Within MACE-MPA-0 (machine-learned potential), CsTlI2 (P4/mmm) is found to have a Voigt–Reuss–Hill shear modulus of 5.97 GPa, a Hill-averaged Young's modulus of 15.45 GPa, a C11 of 25.57 GPa, a C12 of 6.16 GPa, a C13 of 5.66 GPa and a C33 of 26.36 GPa.
Within GFN1-xTB (tight binding), Ga4InP3As2 (Cm) is found to have a Voigt–Reuss–Hill shear modulus of 34.26 GPa, a Hill-averaged Young's modulus of 87.74 GPa, a Poisson's ratio (Hill) of 0.281, a Vickers hardness H_V from an empirical formula of 5.173 GPa, a v_L (polycrystal) of 4.981 km/s and a shear sound speed (polycrystalline) of 2.751 km/s.
Within PET-OMAD-S (machine-learned potential), Si5 Sn2 (R3m, rhombohedral) is found to have a Voigt–Reuss–Hill shear modulus of 31.74 GPa, a Hill-averaged Young's modulus of 82.36 GPa, a C11 of 110.3 GPa, a C12 of 45.54 GPa, a C13 of 42.54 GPa and a C33 of 129.4 GPa.
Al1 In2 N3 (P63mc, hexagonal) was studied in SevenNet-0 (machine-learned potential), where its Voigt–Reuss–Hill shear modulus equals 60.40 GPa, its Hill-averaged Young's modulus equals 158.7 GPa, its C11 equals 227.2 GPa, its C12 equals 104.9 GPa, its C13 equals 86.40 GPa and its C33 equals 268.2 GPa.
Within SevenNet-0 (machine-learned potential), Gd3CeO4 (Amm2) is found to have a Voigt–Reuss–Hill shear modulus of 19.96 GPa and a Hill-averaged Young's modulus of 56.09 GPa.
O4 Pd3 Zn1 (Pm-3n, cubic) was studied in SevenNet-0 (machine-learned potential), where its Voigt–Reuss–Hill shear modulus equals 16.07 GPa, its Hill-averaged Young's modulus equals 46.69 GPa, its C11 equals 217.9 GPa, its C12 equals 136.2 GPa and its C44 equals 7.59 GPa.
Within SevenNet-l3i5 (machine-learned potential), Al1 Hg1 In1 Se2 Te2 (C2, monoclinic) is found to have a Voigt–Reuss–Hill shear modulus of 13.36 GPa, a Hill-averaged Young's modulus of 34.08 GPa, a Poisson's ratio (Hill) of 0.275, a v_L (polycrystal) of 2.778 km/s, a shear sound speed (polycrystalline) of 1.547 km/s and a θ_D from elastic constants of 161.4 K.
Within PET-OMAD-S (machine-learned potential), TaWMoP3 (P3m1) is found to have a Voigt–Reuss–Hill shear modulus of 116.3 GPa, a Hill-averaged Young's modulus of 296.4 GPa, a C11 of 296.9 GPa, a C12 of 130.4 GPa, a C13 of 185.9 GPa and a C33 of 433.5 GPa.